{"formula": "Pca2_1 Hf₀.₅Zr₀.₅O₂(001) ferroelectric capacitor with Co-terminated CoSi₂(001) electrodes under short-circuit boundary conditions", "case": "8 cation planes thick, ordered alloy, fluorite-type CoSi2 strained to fit the film, abrupt single-domain model, polarization counted from cubic fluorite, polarized from bottom to top, with one O moved from the film's outermost layer into the electrode at the top interface, one per 53 Å², neutral cell, planes counted from the interface that the polarization points away from", "xc": "r2SCAN+rVV10", "remark": "not checked against measurements; the electrode is strained by up to 5.1%", "DOS at the Fermi level in cation layer 1 [per eV per cation]": 0.038, "DOS at the Fermi level in cation layer 2 [per eV per cation]": 0.0025, "DOS at the Fermi level in cation layer 3 [per eV per cation]": 0.00021, "DOS at the Fermi level in cation layer 4 [per eV per cation]": 2.1e-05, "DOS at the Fermi level in cation layer 5 [per eV per cation]": 6.9e-05, "DOS at the Fermi level in cation layer 6 [per eV per cation]": 0.00075}
{"formula": "the reaction Al(acac)(CH3)2* → Al(CH3)2* + acac* on Rh(111)", "case": "acac: acetylacetonate", "xc": "harmonic transition-state theory on rev-vdW-DF2", "remark": "this method missed its lab check on barriers; a bond is so stretched that an adsorbate may be little more than its pieces", "200 °C forward rate constant, log10(k/s⁻¹)": 2.9, "300 °C forward rate constant, log10(k/s⁻¹)": 4.9, "400 °C forward rate constant, log10(k/s⁻¹)": 6.4}
{"formula": "CH₃CCH_ads → CH₃CC_ads + H_ads step on the Ru/Si-terminated surface of CsCl-type RuSi(110)", "xc": "RPBE//rev-vdW-DF2", "remark": "not checked against measurements", "energy of reaction with all species adsorbed separately [eV]": 0.33}
{"formula": "amorphous La2O3", "case": "reaction La-O + HF → La-F + H-O of one molecule with one La-O bond, at one 2.39 Å bond picked as typical, with the attacked La bonded to 6 O, and the leaving O to 4 La at angles of 91°, 99° and 159° to the bond", "xc": "r2SCAN+rVV10", "remark": "a learned potential made the glass; other bonds change too; the molecule falls apart with no barrier; the attacked bond doesn't fully break", "ZPE-corrected minus uncorrected reaction energy (both measured from the free gas and the empty glass) [eV]": 0.10}
{"formula": "CH3CH2I adsorbed on Ru(0001)", "xc": "r2SCAN+rVV10//rev-vdW-DF2", "remark": "the same calculation in rev-vdW-DF2 missed its lab check on binding energies", "harmonic free energy of adsorption at 10 Pa and 200 °C [eV]": -0.43, "harmonic free energy of adsorption at 10 Pa and 300 °C [eV]": -0.19, "harmonic free energy of adsorption at 10 Pa and 400 °C [eV]": 0.05}
{"formula": "bare (0001)-oriented cobalt surface", "case": "ordered monolayer of the amine C6H7N (R-NH2 → RNH2*, R = phenyl)", "xc": "BEEF-vdW on rev-vdW-DF2 geometries", "remark": "not checked against measurements; a small difference, which magnifies errors", "incremental reaction energy per added molecule (3.17 → 3.81 nm⁻², negative if exothermic) [eV]": -0.2, "incremental reaction energy per added molecule (3.81 → 4.76 nm⁻², negative if exothermic) [eV]": 1.0}
{"formula": "InSb (indium monoantimonide)", "case": "Ta on the In site", "xc": "DD-RSH-CAM", "remark": "this method missed its lab check", "highest stable defect charge state [e]": 1, "minimum stable charge state [e]": 0.00}
{"formula": "wz-ZnO with Sn and compensating vacancies on 4.17% and 4.17% of the cation lattice sites, respectively", "case": "zero stress, one Zn₄₄Sn₂O₄₈ special quasirandom structure (SQS)", "xc": "DFT-r2SCAN", "remark": "not checked against measurements", "c-axis longitudinal speed of sound under open-circuit conditions [km/s]": 5.86}
{"formula": "interstitial H near the interface of amorphous HfO2 on amorphous SiO2", "case": "0.8 Å into the amorphous SiO2 from interface 1, bonded to 1 O at charge +1, bonded to 1 Hf at charge -1", "xc": "HISS", "remark": "one site in one model; includes a wider rearrangement of the stack; not converged with the cell's size; the same calculation in HSE06 missed its lab check", "+1/-1 trap level above the valence band edge of amorphous HfO₂ [eV]": 4.27}
{"formula": "clean NiSi(010) (Pnma setting, b the shortest axis)", "case": "Al atom (in CH3AlCl; bonded to C and Cl, and to Ni and Si of the surface) of reacted AlMe2Cl (split into CH3AlCl (on Ni and Si) and CH3 (on Si)), 0.89 nm⁻² coverage", "xc": "RPBE ΔSCF on r2SCAN+rVV10 geometries", "remark": "its lab check passed, but had no case like this; the thin slab distorts; the surface is metastable, as it has a lower form; its calibration, in a metal, may not carry over; other products may be lower", "binding energy Eb of the aluminum 2p3/2 level with respect to the Fermi energy after calibration to one experimental line [eV]": 72.87}
{"formula": "underdense amorphous InGaZnO₄ of density 5.24 g/cm³", "case": "Zn atom (neighbours O at 1.93, 1.96, 2.05 and 2.18 Å; nearest metal Ga at 2.78 Å; 3.12 Å from the defect) at interstitial H (charge +1; as a hydroxyl; nearest metals In at 2.6 Å, In at 2.7 Å, Ga at 3.0 Å, Ga at 3.1 Å and Zn at 3.1 Å)", "xc": "DFT-r2SCAN", "remark": "such values missed their lab check; a learned potential made the glass", "⁶⁷Zn quadrupole coupling C_Q (eQV_zz/h) [MHz]": -29.5, "electric-field-gradient (EFG) asymmetry η": 0.48}
{"formula": "reaction Mo(CH2CHCH2)Cp(CO)2* → Mo(CH2CHCH2)Cp(CO)* + CO* on Mo(110) precovered with 2.9 CH2CHCH2 per nm²", "case": "in-plane cell area 1.75 nm²", "xc": "optB88-vdW//rev-vdW-DF2", "remark": "the same calculation in rev-vdW-DF2 missed its lab check on clean surfaces' barriers; the layer rearranges into a higher form than its reference, and a lower one may exist; the search may have missed a lower arrangement of the layer; only an estimate, as no saddle converged", "transition-state energy relative to the gas-phase reactant [eV]": -1.95, "TS energy shift, covered minus clean surface, gas-referenced [eV]": 2.56}